HSE predicts that ordered Mg0.5Hg0.5Te (I-42d, tetragonal) has a lowest optical-branch frequency at the BZ center (negative for an imaginary mode) of 29.30 cm^-1.

GGA-PBEsol gives NaCN (Pnma, orthorhombic) a static dielectric constant of 2.9. Measurements on NaCN (Fm-3m) find a static permittivity of 7.55 (293 K, at 0.1 MHz).

r2SCAN+D3(BJ) predicts that Pt2Cu3 (R-3m, rhombohedral) (biaxially strained by -1.2% in the (0001) plane) has a calculated E_gap of 0.00 eV.

r2SCAN+SOC predicts that TiSSe (Pmn21, orthorhombic) has a near-Fermi-level density of states (DOS, window half-width ≈ 0.4 eV) of 0.250 states/eV per atom.

EAM (force field) gives Fe2Cu3 (I4/mmm, tetragonal) a stiffness matrix element C44 of 69.02 GPa, a polycrystalline Poisson's ratio ν (Hill average) of 0.366, a polycrystalline P-wave velocity of 4.615 km/s, a transverse elastic wave velocity in the polycrystal of 2.124 km/s and a Debye temperature from elastic constants of 311.7 K.

HSEsol predicts that Si4C3Ge (P-43m, cubic) (pressure: 1.5 GPa) has a near-Fermi-level density of states (DOS, window half-width ≈ 0.2 eV) of 0.066 states/eV per atom.

HSE predicts that Ag2ZnGeS3Te (Cm) has an atomic volume of 23.7 Å³/atom.

LDA predicts that Y2InAlS6 (R3) has a hole effective mass mh* harmonically averaged over directions of 0.497 mₑ.

MS2 predicts that LaAu2In2 (I4/mmm, tetragonal) has a calculated E_gap of 0.00 eV.

GGA-PBEsol predicts that Ti3N4 (C2/m, monoclinic) (remark: doubtful: the gap is so narrow that the bands may be inverted) has a CBM effective mass of 0.49 mₑ.

GGA-PBEsol predicts that ZrSb2 (I4/mcm, tetragonal) (remark: doubtful) has a free-carrier plasma energy in the c direction of 1.655 eV and a ρ0 × λ (∥ c) of 77.36 10⁻¹⁶ Ω m².

r²SCAN gives LiAgO2 (C2/c) a lowest optical-branch frequency at the BZ center (negative for an imaginary mode) of 102.4 cm^-1.